Computed values

SnZn₇Se₄Te₄ (space group No. 6) by rev-vdW-DF2 → volume per atom 22.6 A^3/atom